First-principles data

[TASK] near-interface O vacancy with N incorporated in an amorphous Al2O3/bixbyite In2O3(001) stack, 4.7 Å into the bixbyite In2O3 from interface 1 (remark: one site in one model; a metastable level in HSE06; the same calculation in HSE06 missed its lab check): ε(+3/+2) − E_VBM of bixbyite In2O3 = 0.81 eV